[r2SCAN+U] Na3MoO4 (space group P2/c) (remark: the magnetic order is undecided): magnetic moment = 0.12 μB per atom
[r2SCAN] (103)-oriented ZrPt2Si2 surface (space group I4/mmm): work function = 4.42 eV
[r2SCAN] CaPdCd2 (space group Pnma), neutral V_{Ca} center: change in total supercell magnetisation on introducing a vacancy = 0.00 μB
[r2SCAN+rVV10] TaCu (space group P4/nmm): mass per unit volume = 13.67 g cm⁻³, E_hull (compound itself excluded from the hull) = 150 meV per atom, E_coh = 6.09 eV per atom, Fermi-level density of states = 0.97 per eV per atom
[RPBE] PrNi2Sb2 (space group P4/nmm): DFT (RPBE) adsorption energy for H* = -0.42 eV
[r2SCAN] Fe5Sn7 (space group I4mm): E_f = 0.16 eV per atom
[r2SCAN] Cu2Cr3TaS8 (space group R-3m): magnetic moment = 0.00 μB per atom
[HSE06] ZrTaO4 (space group P2_1/c): theoretical Eg (direct) = 1.07 eV, mass per unit volume = 7.55 g cm⁻³, E_hull (compound itself excluded from the hull) = 119 meV per atom
[r2SCAN] (111)-oriented Li2AgSn surface (space group F-43m): surface energy γ = 0.62 J/m^2
[r2SCAN] ZrTaB4 (space group P6/mmm): mass per unit volume = 9.05 g cm⁻³, E_hull (compound itself excluded from the hull) = 13 meV per atom, E_coh = 7.29 eV per atom, Fermi-level density of states = 0.21 per eV per atom
[r2SCAN+rVV10] La3AlO6 (space group Cmc2_1): G-modulus = 50 GPa, Young modulus = 132 GPa
[r2SCAN+U] Ca5MnO6 (space group C2/m): G-modulus = 78 GPa, Young modulus = 192 GPa
[derived from a search for surface states (r2SCAN)] c-BP: surface-to-bulk band gap ratio (semilocal DFT) = 42 %
[r2SCAN] Y3AlN (space group Pm-3m), Cl_{i} center: binding energy (BE) of one additional Cl atom = 0.37 eV, lattice volume expansion due to a single chlorine interstitial = 16.2 Å³, total magnetic moment of the cell with one extra Cl atom relative to the pristine cell = 0.00 μB
[LDA] C15 TaV2 (space group Fd-3m), (111) surface: surface energy γ = 3.12 J/m^2
[r2SCAN] (100)-oriented epsilon1-Cu3Ge surface: surface energy γ = 1.08 J/m^2